Calculated properties

CaMgF4 in Cmmm, (010) surface, 7.1 Å film by HSE06@PBE => computed band gap 8.18 eV
monoclinic PbSnSi<sub>4</sub>C<sub>2</sub>Ge<sub>4</sub> in Cm by DFT-PBEsol (remark: doubtful: the cell and its end members may not have kept one structure) => energy of mixing from SnSi2CGe2 and PbSi2CGe2 in the Cm structure 18.80 meV/atom